formula  space group  case  lab value  functional  remark  result
Mg1 Rh2 Ta1  No. 123  (110) face, film 6.4 angstroms in thickness  -  HSEsol+SOC  -  work function φ 4.55 eV
CaZnGe  P-62m  (10-10) surface, 17.9 Å film  -  BEEF-vdW  -  work function φ 3.04 eV
B20 PtAl  No. 198  Ag_Pt defect, site fraction 1/16  -  OFR2  -  DOS near E_F (about ±0.4 eV) 0.130 states/eV per atom
Hf2ZrCo4Si4  Immm  -  -  SOGGA  -  DOS near E_F (about ±0.4 eV) 0.674 states/eV per atom
P2 Sb2 Ti3 Zr1  No. 156  neutral Zr_Sb defect (next to 3 Ti and 3 Zr), 32 atoms per supercell  -  LAK  -  DOS near E_F (about ±0.4 eV) 0.547 states/eV per atom
Hf2 La1 Na1 O6  No. 44  -  -  PBEsol  -  calculated maximum gap around the Fermi energy 4.148 eV; calculated ε(lowest unoccupied) − ε(highest occupied) 4.148 eV
delta-AuSn  -  Ta_Sn defect, site fraction 1/16  -  LDA  doubtful: it includes the strain energy of another functional's geometry  substitutional energy 2.71 eV
Hf2 Rh1 Ti3  No. 166  neutral V_Hf defect, 24-atom simulation cell, with respect to the elemental phases  -  r²SCAN  -  energy of formation 3.87 eV
ScFe2SnO6  R3  neutral Sc interstitial, 40-atom cell  -  HSE12  doubtful: the run may have ended in a false, metastable or unconverged electronic or spin state  max. atomic spin moment m_s 3.770 Bohr magnetons
Ag1 In2 Nb1  No. 123  Cu_Ag defect, site fraction 1/8  -  HISS  -  DOS near E_F (about ±0.4 eV) 0.207 states/eV per atom
Ta5VMo4  P4/mmm  (110) surface, 9.0 Å film  -  MACE-MPA-0 (machine-learned potential)  -  E_surf 2.65 J m-2
Mo1 Ta3 W12  No. 12  -  -  r²SCAN  -  DOS near E_F (about ±0.4 eV) 0.380 states/eV per atom
Al12 Ni1 Ru1  No. 38  neutral V_Al defect (next to 10 Al and 1 Ru), 42-atom simulation cell, with respect to the elemental phases  -  r2SCAN+SOC  doubtful: it includes the strain energy of another functional's geometry  energy of formation -0.02 eV
Bi3 S2 Sb1 Te4  No. 6  nanosheet, 2-layer slab  -  rVV10  -  cleaving energy 0.44 J m-2
TiBi4  C2/c  Hf substituting for Ti, 1 in 6  -  BLYP  doubtful: it includes the strain energy of another functional's geometry  substitutional energy 0.14 eV
Al11 Mn6 Tl1  No. 2  large pair separation  -  PBEsol  not the ground state  DOS near E_F (about ±0.4 eV) 0.550 states/eV per atom; electron spin polarization in an energy window around E_F -32.47 %; net magnetic moment of the simulation cell (spin only) 20.44 Bohr magnetons; max. atomic spin moment m_s 1.994 Bohr magnetons; E(pair) − E(isolated defects) -0.054 eV
SrSnP2O8  P-3  neutral H interstitial, 36-atom cell  undoped SrSnP2O8 (phase not stated): optical gap = 3.76 eV (UV absorption edge, UV-Vis absorption)  HSE06  -  calculated maximum gap around the Fermi energy 3.124 eV; calculated ε(lowest unoccupied) − ε(highest occupied) 1.346 eV; net magnetic moment of the simulation cell (spin only) 1 Bohr magnetons; max. atomic spin moment m_s 0.263 Bohr magnetons
Ta2Si  I4/mcm  W substituting for Si, 1 in 8  -  HSE06  -  DOS near E_F (about ±0.4 eV) 0.495 states/eV per atom
Pd1 Ti1 Zr1  No. 123  -  -  r2SCAN+SOC  -  DOS near E_F (about ±0.4 eV) 0.718 states/eV per atom
La2 Lu1 O6 Y1  No. 14  neutral Y_Lu defect, 40 atoms per supercell  -  DD-RSH-CAM  -  calculated maximum gap around the Fermi energy 7.752 eV; calculated ε(lowest unoccupied) − ε(highest occupied) 7.752 eV
Na4 O5 U1  No. 87  (001) face, film 6.9 angstroms in thickness  -  HSE06  -  calculated band-gap energy 3.74 eV
Au2 Ni1 Sc3  No. 123  Pt_Au defect, site fraction 1/8  -  BEEF-vdW  -  DOS near E_F (about ±0.4 eV) 0.819 states/eV per atom
Mg1 Ni5  No. 65  (010) face, film 10.7 angstroms in thickness  -  r²SCAN  -  calculated band-gap energy 0.00 eV
CaInVF6  P312  neutral Ca interstitial, 27-atom cell, from the pure elements  -  PBEsol  doubtful  energy of formation -2.77 eV
Bi2 In1 Te4  No. 166  nanosheet, 1-layer  -  r2SCAN+D4  -  cleaving energy 0.28 J m-2
Pt2 Ta1  No. 71  neutral V_Ta defect, Ta-rich limit, 27-atom supercell  -  WC  doubtful: it includes the strain energy of another functional's geometry  energy of formation 3.97 eV
Pd2Au2Cu  C2/m  (110) surface, 3.5 Å film  -  optB88-vdW  -  DOS near E_F (about ±0.2 eV) 0.666 states/eV per atom
Cl1 F3 Pd1 Rb2  No. 38  -  -  DD-r2SCANH  doubtful  calculated maximum gap around the Fermi energy 6.354 eV
In1 Sb1 Sn1  No. 156  Ga_Sn defect, Ga doping level: 11.1%  -  r²SCAN  -  DOS near E_F (about ±0.4 eV) 0.401 states/eV per atom
SnTiNb2S8  -  sheet  -  HISS  -  DOS near E_F (about ±0.4 eV) 0.271 states/eV per atom
Cd3 Hg1 S2 Se2  No. 38  -  -  HSE12  -  hole effective mass m_h* harmonically averaged over directions 0.286 m₀; ΔE_mix vs. Amm2 Cd3HgS4 and Amm2 Cd3HgSe4 5.729 meV atom⁻¹
cubic ReK3H6  Fm-3m, no. 225  rubidium atom occupying a potassium lattice site (6-fold site), 1 in 12  -  HSE06  doubtful  calculated maximum gap around the Fermi energy 1.317 eV; calculated ε(lowest unoccupied) − ε(highest occupied) 1.317 eV